Simulation summary

[r²SCAN+rVV10] triclinic C12H8BrCuN2 in P-1: energy offset between the first and second valence bands = 0.24 eV